Calculations on FeO6Pb2Ta (Fm-3m) (+2% biaxial strain in the (111) plane, other dimensions held) with DFT (PBEsol) yield an average nearest-neighbor distance of 2.170 Å, a minimum first-shell distance around Pb of 2.827 Å and a longest Pb bond length in the first coordination shell of 2.877 Å. With DFT (PBEsol), we obtain for Pb3ZrHf2O9 (Amm2) a theoretical density of 9.464 g/cm³, an average nearest-neighbor distance of 2.097 Å, a cell length a of 4.103 Å, a cell length b of 17.48 Å, a unit-cell parameter c of 5.939 Å and an average first-shell bond length around the Hf site of 2.068 Å.